Simulation summary

1. interstitial oxygen in amorphous indium gallium zinc oxide (In:Ga:Zn = 2:1:2), at a site where it rests at charge 0 as a peroxide ion, with O bonded to Ga at 2.12 Å, In at 2.23 Å, and O bonded to Ga at 1.94 Å, Zn at 1.97 Å: HSE06 hybrid DFT (remark: a learned potential made the glass; not checked against measurements, and a related check on crystals missed; one site in one model) transition level above valence band (0/-2) 1.41 eV
2. GaN (gallium nitride), S-on-N substitution next to a Zn-on-Ga substitution, in its lowest form at each charge: r2SCAN meta-GGA (remark: not checked against measurements) lowest principal value of the elastic dipole (positive if it expands the crystal) (charge 0) 15.2 eV, middle principal value of the elastic dipole (positive if it expands the crystal) (charge 0) 16.0 eV, highest principal value of the elastic dipole (positive if it expands the crystal) (charge 0) 16.8 eV
3. fluorinated monoclinic HfO2(-111), with 18.3 F per nm², Cl atom (in a molecule with no bond to the surface; bonded to 2 F) of intact adsorbed ClF3, coverage 0.76 per nm²: r2SCAN ΔSCF on r2SCAN+rVV10 geometries (remark: not checked against measurements; the surface is metastable, as it has a lower form; partly dissociated, with a bond stretched by over 18%; a bond of the surface opens; less sure, as electrons probably drifted into a level that the hole pulls down; a charge-transfer final state, so the main line may lie higher; functionals disagree widely) core-level Cl 2p3/2 binding-energy shift (relative to Cl bonded to 3 F in gaseous ClF3) -0.56 eV, final-state (screening) part of the Cl 2p3/2 shift (relative to Cl bonded to 3 F in gaseous ClF3) -2.39 eV
4. fluorinated α-Al2O3(0001), with 5.1 terminal F and 5.1 bridging F per nm², recoil ejection of AlF2 from the surface, kick along the outward normal to the group AlF2 as a whole with ligands that it shared with its neighbours, which has 2 Al-O and 2 F-Al bonds to the surface and whose Al lies 1.61 Å below the highest atom, 1.37 nm² cell at 0 K: HSE06 on r2SCAN geometries (remark: not checked against measurements) frozen-atom removal energy (to take neutral AlF2 far away with every atom frozen) 10.82 eV